{"formula": "PdSi", "sg": "Pnma, #62", "case": "freestanding 1.84-nm-thick (001)-oriented thin film, 24-atomic-layer slab, both surfaces Si-terminated, unrelaxed spacing of 0.73 Å to the subsurface Pd layer, T = 300 K, transport along [100]", "xc": "r2SCAN", "remark": "not checked against measurements", "ballistic conductance per unit width G/W [G₀/nm]": 10.3, "area-normalized ballistic conductance [×10¹⁵ S/m²]": 0.433, "conductance per unit cross section relative to bulk in the ballistic limit": 0.715, "σ/σ_bulk (same constant τ)": 0.569}